Q: What does r2SCAN+rVV10 give for the (10-10) surface of LaRu2NiGa4 in R-3m (6.0 Å film)?
A: The density of states within about 0.2 eV of the Fermi level is 0.612 states/eV per atom.